First-principles data

Compound; System; Theory; Remark; log10 of the forward rate constant in s⁻¹ at 200 °C; log10 of the forward rate constant in s⁻¹ at 300 °C; log10 of the forward rate constant in s⁻¹ at 400 °C; log10(k_rev/s⁻¹) at 300 °C, per site at unit coverages
the reaction Al(Me-amd)Cl* → AlCl* + Me-amd* on Al/Ru-terminated RuAl(110); Me-amd: N,N'-dimethylacetamidinate; harmonic transition-state theory on r2SCAN+rVV10//rev-vdW-DF2; "the same calculation in rev-vdW-DF2 missed its lab check on barriers; the slab's lower magnetic state isn't used"; 10.7; 10.8; 10.8; 12.0